Calculated properties

When H(ads) on Ir(111) with an existing NH coverage of 3.9 nm⁻² (in-plane cell area 1.03 nm²) is calculated with r2SCAN+rVV10//rev-vdW-DF2 (remark: the same calculation in rev-vdW-DF2 missed its lab check on clean surfaces; the layer has a lower arrangement that the search missed; the search may have missed a lower arrangement of the layer), the formation energy E_f with respect to gaseous H2 is -0.53 eV and the change in adsorption energy relative to the clean surface (positive = weaker binding) is 0.09 eV.
When N on O's site in amorphous In-Ga oxide (In:Ga = 3:1) (at an O site originally bonded to Ga at 1.84 Å, Ga at 1.88 Å, In at 2.18 Å, Fermi level at the conduction band minimum, against ½N2 and ½O2) is calculated with DFT-r2SCAN (remark: a learned potential made the glass; not checked against measurements, and a related check on crystals missed; one site in one model), the ΔEf (charge +1) is 4.97 eV and the ΔEf (charge -1) is 4.33 eV.